Computed values

crystal  case  theory  remark  free energy of adsorption with harmonic vibrational contributions at 200 °C and 10 Pa [eV]  free energy of adsorption with harmonic vibrational contributions at 300 °C and 10 Pa [eV]  free energy of adsorption with harmonic vibrational contributions at 400 °C and 10 Pa [eV]
HCHO adsorbed on tetragonal MoSi2(110) with mixed Mo/Si termination  -  RPBE//rev-vdW-DF2  the same calculation in rev-vdW-DF2 missed its lab check on binding energies  0.26  0.53  0.79
WOCl adsorbed on W(110)  -  rev-vdW-DF2  this method missed its lab check on binding energies  -5.15  -4.85  -4.55
CHD* on Ru(10-15)  chd: 1,3-cyclohexadiene  r²SCAN+rVV10//rev-vdW-DF2  the same calculation in rev-vdW-DF2 missed its lab check on binding energies  -2.12  -1.84  -1.57
adsorbed Al(CH3CH(CH2)CH3)2Cl on the Al–Rh-terminated (110) surface of RhAl  -  optB88-vdW//rev-vdW-DF2  the same calculation in rev-vdW-DF2 missed its lab check on binding energies; an adsorbate has partly split  -0.76  -0.46  -0.16